First-principles data

Cr₂ICl₂Br₃, 2D sheet by DFT-LDA (remark: doubtful) -> E_vac − E_VBM 6.19 eV